We ran r2SCAN+rVV10 on a surface Co atom (bonded to 9 Co, and to O of the adsorbate; 0.1 Å below the adsorbate-free surface's top heavy atom; one of 2 alike) beside intact adsorbed MoOCl4 on bare Co(0001) slab (adsorbed at an areal density of 1.19/nm²) (remark: at best metastable, as a reacted form is lower) and found that its lower end of the Co–Co bond-length range is 2.35 angstrom, its longest Co–Co bond length is 2.56 angstrom and its interatomic distance of the Co-O bond (substrate to adsorbate) is 1.97 angstrom.